Calculated properties

With r²SCAN+rVV10 on r²SCAN geometries, we obtain for the recoil ejection of HfF3 from the surface of initially bare amorphous HfO₂, then with 15.1 HF per nm² added (kick along the outward normal to the group HfF3 as a whole, which has 3 Hf-F bonds to the surface and whose Hf lies 1.54 Å below the highest atom, 1.19 nm² cell at 0 K) (remark: not checked against measurements; a learned potential made the glass) an energy to remove a neutral HfF₃ fragment to infinity without any relaxation of 11.33 eV.